Simulation summary

Pd$_{6}$NiGa intermetallic in P4/mmm by GGA-PBEsol → DOS within ~0.2 eV of E$_{F}$ 1.446 states/eV per atom
Na$_{2}$Ba$_{2}$UO$_{2}$S$_{4}$ in P$\bar{1}$, (001) biaxial strain, ε = +1.5% by DD-r²SCANH → calculated minimum direct band gap 3.227 eV